Compound, System, Theory, Remark, Result
one Nb atom on free-standing pristine monolayer 1H-WSe2, -, rev-vdW-DF2 on r²SCAN+rVV10 geometries, not checked against measurements; assumes that the spin changes freely; a lower state that displaces an atom of the sheet isn't counted, barrier to cross the sheet from its most stable binding site 1.07 eV
Sc segregated to the Σ11 (113)[1-10] symmetric tilt GB in face-centred cubic Ir, "substituting for Ir, 1.17 solute atoms per nm²", r²SCAN + Landauer transport, this method missed its lab check on pure metals' clean boundaries; may not be converged, change in specific resistance relative to the clean grain boundary 0.094 fΩ m²; RA 0.379 fΩ m²; R̄ 43.6 %; G/A (Landauer) 1.150 ×10¹⁵ S/m²
"silanol-terminated SiO2(101) in the α-cristobalite structure, α_OH = 4.9 OH/nm² (single silanols only)", "reaction O-ZrCl3* + NH3 → O-ZrCl2(NH2)* + HCl (co-reactant's ligand exchange; following O-H* + ZrCl4 → O-ZrCl3* + HCl; the grafted Zr is bonded to one O and one OH of the surface), 1.63 nm² cell", RPBE//r²SCAN+rVV10, not checked against measurements, "adsorption energy before reaction, E(adsorbed) − E(separated) -0.71 eV; reaction energy from separated reactants to separated products 0.89 eV; reaction energy at the most stable site found, from separated reactants to separated products 0.78 eV; E(adsorbed products) − E(separated reactants), before desorption 0.96 eV; energy of desorption of the gaseous product -0.08 eV"
bare RuAl(110), "Cl atom (bonded to Al and 2 Ru of the surface) of reacted HCl (split into Cl (on Al and Ru) and H (on Ru)), coverage 1.00 per nm²", RPBE ΔSCF on r²SCAN+rVV10 geometries, not checked against measurements; other products may be lower, Cl 2p3/2 core-level shift (CLS) from Cl bound to H in gas-phase HCl after conversion to the vacuum scale by adding the adsorbate-free surface's work function -3.97 eV
amorphous HfO2 with 6.7×10¹⁴ OH/cm², "reaction O-[C5H13O2Si]* + Hf(NEtMe)4 → O-Hf(NEtMe)3* + [C5H13O2Si]NEtMe* (Hf(NEtMe)4 = tetrakis(ethylmethylamido)hafnium) at a full inhibitor layer of trimethoxy(propyl)silane (bound by Si(nPr)(OMe)3 + H* → SiC5H13O2* + CH4O; 2.5 per nm²), less one molecule per cell,, 1.19 nm² cell", ωB97M-V//r²SCAN+rVV10, not checked against measurements; one patch of a glass that a learned potential made; other bonds change too, "reaction energy with the products still adsorbed, referenced to the separated reactants -0.41 eV"
amorphous form of InGaZnO4, "O atom (bonded to 1 In, 1 Ga and 1 Zn; 2.93 Å from the defect) at an O vacancy (charge 0; the missing O was bonded to 3 In and 1 Zn; nearest metals In at 1.3 Å, In at 2.1 Å, Zn at 2.2 Å, In at 2.9 Å and Ga at 3.0 Å)", r2SCAN meta-GGA, such values missed their lab check; a learned potential made the glass, nuclear quadrupole coupling constant C_Q of ¹⁷O 4.87 MHz; η_Q 0.81
Al(CH3CH(CH2)CH3)3 adsorbed on Al/Ni-terminated NiAl(110) precovered with 3.0 (Cp) per nm², 1.64 nm² cell, r²SCAN+rVV10//rev-vdW-DF2, the same calculation in rev-vdW-DF2 missed its lab check on clean surfaces; it may split as it lands, "surface binding energy of the adsorbate, E_b (negative if bound) -1.15 eV"
"ZnMe2 adsorbed on bare Ge(100), with buckled dimers (p(2×2))", "coverage 0.78 per nm², intact", r²SCAN+rVV10, "at best metastable, as a reacted form is lower in r2SCAN+rVV10", closest nonbonded contact between adsorbate Zn and surface Ge 3.38 angstrom; maximum change in Zn–C bond length upon adsorption 0.013 angstrom